Within r2SCAN meta-GGA, ErGa2 on AlN(0001) is found to have an areal energy density of the interface of 1.69 J m⁻².